Simulation summary

Q: What does r²SCAN ΔSCF on r²SCAN+rVV10 geometries give for an O atom (in O3; bonded to 2 O) of reacted O3 (turned into CH3O3 (with CH3 from the slab, on Si)) on low-cristobalite SiO$_2$(101) with surface Si–CH$_3$ species at an areal density of 4.9 nm⁻² (0.61 nm⁻² coverage) (remark: not checked against measurements; other products may be lower)?
A: The initial-state part of the O 1s shift (relative to O bonded to 2 O in gaseous O3) is -4.98 eV.